r²SCAN gives CaRhIO6 (P-31c) a ΔEf of -1.29 eV per atom.
r2SCAN+rVV10 predicts that C15H5NO9Ru3S (P-1) has a mean N Bader volume of 10.4 Å3, a mean H Bader volume of 6.7 Å3, a mean Ru Bader volume of 14.5 Å3, a mean C Bader volume of 10.7 Å3, a mean O Bader volume of 19.9 Å3 and a mean S Bader volume of 27.7 Å3.
r2SCAN+rVV10 gives Cs2KHgCl5 (Cmc2_1) a convex hull distance ΔE_hull of 37 meV/atom, a cohesive energy Ec of 2.92 eV per atom, a theoretical density of 3.83 g/cm³ and a formation energy with SOC of -1.826 eV per atom.
r2SCAN+rVV10 gives ordered SrSe0.75S0.25 (P2/c) a closest Sr–S contact distance of 3.04 Å and a closest Sr–Se contact distance of 3.08 Å.